Calculated properties

Calculations on the gas-phase dissociative ionization e⁻ + ZnCpCl → ZnCl⁺ + Cp + 2 e⁻ with B2GP-PLYP-D3(BJ)//ωB97X-D3(BJ) (remark: not checked against measurements) yield a thermodynamic threshold (T = 0 K) of 11.84 eV.
Calculations on the gas-phase dissociative electron attachment e⁻ + SiCl3(NMe2) → SiCl2(NMe2)⁻ + Cl with CCSD(T)//ωB97X-D3(BJ) (remark: not checked against measurements) yield a thermodynamic threshold (T = 0 K) of 2.44 eV.
Calculations on the gas-phase dissociative electron attachment e⁻ + NiCl(NH2) → NiCl + NH2⁻ with B2GP-PLYP-D3(BJ)//ωB97X-D3(BJ) (remark: not checked against measurements; spin-contaminated; an electronic state is unsure) yield a thermodynamic threshold (T = 0 K) of 2.96 eV.
Calculations on the gas-phase dissociative electron attachment e⁻ + Nb(NMe2)3 → Nb(NMe2)2⁻ + NMe2 with PBE0-D3(BJ)//ωB97X-D3(BJ) (remark: not checked against measurements) yield a thermodynamic threshold (T = 0 K) of 3.10 eV.
With CCSD(T)//ωB97X-D3(BJ), we obtain for the polar dissociation of an isolated B(SiH3)Cl2 molecule to BCl2⁺ and SiH3⁻ by electron impact (remark: not checked against measurements) a thermodynamic threshold (T = 0 K) of 9.63 eV.
With CCSD(T)//ωB97X-D3(BJ), we obtain for the gas-phase dissociative ionization e⁻ + GaH3(OMe2) → GaH2(OMe2)⁺ + H + 2 e⁻ (remark: not checked against measurements) a thermodynamic threshold (T = 0 K) of 9.00 eV.
Calculations on electron-impact dissociative attachment of SiCl3(OSiH3) gas forming SiCl2(OSiH3) and Cl⁻ with B2GP-PLYP-D3(BJ)//ωB97X-D3(BJ) (remark: not checked against measurements) yield a thermodynamic threshold (T = 0 K) of 1.23 eV.
Calculations on the dissociative (e,2e) reaction of gas-phase HfOI2 leading to neutral HfI2 and the O⁺ ion with B2GP-PLYP-D3(BJ)//ωB97X-D3(BJ) (remark: not checked against measurements) yield a thermodynamic threshold (T = 0 K) of 21.21 eV.
With CCSD(T)//ωB97X-D3(BJ), we obtain for the gas-phase dissociative electron attachment e⁻ + InH2Ph → InHPh⁻ + H (remark: not checked against measurements) a thermodynamic threshold (T = 0 K) of 1.39 eV.
With B2GP-PLYP-D3(BJ)//ωB97X-D3(BJ), we obtain for the gas-phase dissociative ionization e⁻ + CNMe → CH2NC⁺ + H + 2 e⁻ (parent molecule: methyl isocyanide) (remark: this method's mean absolute error is over its lab check's limit) a thermodynamic threshold (T = 0 K) of 13.38 eV.
Calculations on the gas-phase dissociative ionization e⁻ + RuCpH(CO)2 → RuCp(CO)2⁺ + H + 2 e⁻ with ωB97M-V//ωB97X-D3(BJ) (remark: not checked against measurements) yield a thermodynamic threshold (T = 0 K) of 9.94 eV.
Calculations on the gas-phase dissociative ionization e⁻ + SbH2(iPr) → SbH2 + iPr⁺ + 2 e⁻ with CCSD(T)//ωB97X-D3(BJ) (remark: not checked against measurements) yield a thermodynamic threshold (T = 0 K) of 9.54 eV.
Calculations on electron-impact dissociative attachment of WHCl3 gas forming WCl3 and H⁻ with B2GP-PLYP-D3(BJ)//ωB97X-D3(BJ) (remark: not checked against measurements) yield a thermodynamic threshold (T = 0 K) of 2.29 eV.
With CCSD(T)//ωB97X-D3(BJ), we obtain for the gas-phase electron-impact dissociative ionization e + InH2Cl → InHCl⁺ + H + 2e (remark: not checked against measurements) a thermodynamic threshold (T = 0 K) of 10.32 eV.
Calculations on the gas-phase dissociative electron attachment e⁻ + ReO(OMe) → ReO + OCH3⁻ with ωB97M-V//ωB97X-D3(BJ) (remark: not checked against measurements; a ground state's spin is unsure; lacks the spin-orbit correction) yield a thermodynamic threshold (T = 0 K) of 3.16 eV.
Calculations on the gas-phase dissociative electron attachment e⁻ + CClBr2I → CClBr2 + I⁻ with ωB97M-V//ωB97X-D3(BJ) (remark: not checked against measurements) yield a thermodynamic threshold (T = 0 K) of -1.34 eV.
Calculations on the gas-phase electron-impact dissociative ionization e + SiF3O → SiF3⁺ + O + 2e with r2SCAN-D4//ωB97X-D3(BJ) (remark: not checked against measurements) yield a thermodynamic threshold (T = 0 K) of 14.18 eV.
Calculations on the gas-phase ion-pair formation e⁻ + InMe2(CF3) → InMe2⁺ + CF3⁻ + e⁻ with CCSD(T)//ωB97X-D3(BJ) (remark: not checked against measurements) yield a thermodynamic threshold (T = 0 K) of 6.93 eV.
With PBE0-D3(BJ)//ωB97X-D3(BJ), we obtain for the gas-phase dissociative ionization e⁻ + GeF2(NH2) → GeF(NH2) + F⁺ + 2 e⁻ (remark: not checked against measurements) a thermodynamic threshold (T = 0 K) of 20.56 eV.
Calculations on the gas-phase dissociative electron attachment e⁻ + Mo(NtBu)2(OH) → Mo(NtBu)(OH)⁻ + NtBu with r2SCAN-D4//ωB97X-D3(BJ) (remark: not checked against measurements) yield a thermodynamic threshold (T = 0 K) of 3.87 eV.
With B2GP-PLYP-D3(BJ)//ωB97X-D3(BJ), we obtain for the gas-phase dissociative ionization e⁻ + SiCl2(NMe2) → SiCl2⁺ + NMe2 + 2 e⁻ (remark: not checked against measurements) a thermodynamic threshold (T = 0 K) of 11.84 eV.
With r2SCAN-D4//ωB97X-D3(BJ), we obtain for the gas-phase dissociative ionization e⁻ + ReOF3 → ReF3⁺ + O + 2 e⁻ (remark: not checked against measurements) a thermodynamic threshold (T = 0 K) of 15.31 eV.
Calculations on the gas-phase dissociative electron attachment e⁻ + ZnCl(NiPr2) → Zn(NiPr2)⁻ + Cl with PBE0-D3(BJ)//ωB97X-D3(BJ) (remark: not checked against measurements) yield a thermodynamic threshold (T = 0 K) of 3.40 eV.
Calculations on the gas-phase dissociative ionization e⁻ + RhCp(NCMe) → RhCp + MeCN⁺ + 2 e⁻ (NCMe: acetonitrile) with PBE0-D3(BJ)//ωB97X-D3(BJ) (remark: not checked against measurements) yield a thermodynamic threshold (T = 0 K) of 12.95 eV.